{"compound": "clean GaAs(001)-c(4×4)β", "system": "neutral Se atom on As's site, 1.28 nm² cell", "method": "r²SCAN+rVV10", "⟨d(Se–host)⟩ for the bonds of Se in the top atomic layer [Å]": 2.56, "average selenium–host bond distance in the fourth atomic layer [Å]": 2.53, "average Se–host bond length for Se in the sixth atomic layer [Å]": 2.55, "mean length of the Se atom's bonds to the host (in the eighth atomic layer) [Å]": 2.55}